compound, system, method, remark, atoms-in-molecules (AIM) charge of the reacting W atom at the transition state [e], atoms-in-molecules (AIM) charge of the reacting Mo atom at the transition state [e], atoms-in-molecules (AIM) charge of the reacting Cl atom at the transition state [e]
clean tungsten (110) surface, "reaction MoCl5 → MoCl4* + Cl* at a full inhibitor layer of butylphosphonic acid (bound by BuPO3H2 → PC4H10O3* + ½ H2; 5.4 per nm²), slab cell with a surface area of 1.48 nm²", r2SCAN+rVV10, an unconfirmed saddle, 0.01, 1.79, -0.73